Simulation summary

With r2SCAN with semicore states, we obtain for an O atom (bonded to 2 In and 1 Zn at 1.92 to 2.12 Å) in amorphous multicomponent oxide with In, Ga and Zn cations in a mole ratio of 5:1:6 (defect-free quenched configuration #3) (remark: such values missed their lab check; a learned potential made the glass) an electric quadrupole coupling constant C_Q of the O-17 nucleus of -5.55 MHz.